Calculations on an indium substitutional on aluminum in alpha-aluminum(III) oxide (1 × 10²⁰ neutral defects per cubic centimeter) with HSE06 (partly with r²SCAN force constants) + T-matrix and Boltzmann transport (remark: the same calculation in r2SCAN missed its lab check) yield a mean phonon relaxation rate due to defect scattering at 2 THz of 1.3 ns⁻¹, a mean phonon relaxation rate due to defect scattering at 3 THz of 14 ns⁻¹, a mean phonon relaxation rate due to defect scattering at 4 THz of 200 ns⁻¹, a mean phonon relaxation rate due to defect scattering at 6 THz of 120 ns⁻¹, a mean phonon relaxation rate due to defect scattering at 8 THz of 92 ns⁻¹ and a mean phonon relaxation rate due to defect scattering at 12 THz of 110 ns⁻¹.
With r²SCAN + T-matrix and Boltzmann transport, we obtain for a platinum substitutional in cubic diamond (carbon) (defects of charge +2 at 1 × 10²⁰ cm⁻³, no scattering by free electrons or holes) (remark: this method missed its lab check on dopants that give free carriers) a mean phonon relaxation rate due to defect scattering at 4 THz of 120 ns⁻¹, a mean phonon relaxation rate due to defect scattering at 6 THz of 180 ns⁻¹, a mean phonon relaxation rate due to defect scattering at 8 THz of 52 ns⁻¹, a mean phonon relaxation rate due to defect scattering at 12 THz of 42 ns⁻¹, a mean phonon relaxation rate due to defect scattering at 16 THz of 87 ns⁻¹ and a mean phonon relaxation rate due to defect scattering at 24 THz of 110 ns⁻¹.
With HSE06 (partly with r²SCAN force constants) + T-matrix and Boltzmann transport, we obtain for Pt on C's site in 4H-SiC in P63mc (4H polytype, quasi-cubic (k) C site, neutral, 1e20 defects/cm³) (remark: the same calculation in r2SCAN missed its lab check; from a small supercell, whose images affect the defect strongly) a mean phonon relaxation rate due to defect scattering at 2 THz of 8.6 ns⁻¹, a mean phonon relaxation rate due to defect scattering at 3 THz of 630 ns⁻¹, a mean phonon relaxation rate due to defect scattering at 4 THz of 220 ns⁻¹, a mean phonon relaxation rate due to defect scattering at 6 THz of 77 ns⁻¹, a mean phonon relaxation rate due to defect scattering at 8 THz of 120 ns⁻¹ and a mean phonon relaxation rate due to defect scattering at 12 THz of 140 ns⁻¹.
Calculations on a gold substitutional on indium in indium monophosphide (InP) (neutral charge state, spin moment 2 μB, defect density 1×10²⁰ cm⁻³) with r²SCAN + T-matrix and Boltzmann transport (remark: this method missed its lab check; leaves out scattering by the defect's spin or reorientation; sensitive to a small gap between the defect's levels) yield a mean phonon relaxation rate due to defect scattering at 0.5 THz of 4.5 ns⁻¹, a mean phonon relaxation rate due to defect scattering at 1 THz of 300 ns⁻¹, a mean phonon relaxation rate due to defect scattering at 1.5 THz of 92 ns⁻¹, a mean phonon relaxation rate due to defect scattering at 2 THz of 60 ns⁻¹ and a mean phonon relaxation rate due to defect scattering at 3 THz of 38 ns⁻¹.